{"formula": "CaVF6", "sg": "Fm-3m", "case": "element: K", "xc": "derived from the filling of voids (a learned potential's choice of filling)", "gravimetric capacity when filled with K [mAh/g]": 110}
{"formula": "SrVF6", "sg": "Fm-3m", "case": "element: K", "xc": "derived from the filling of voids (a learned potential's choice of filling)", "gravimetric capacity when filled with K [mAh/g]": 92}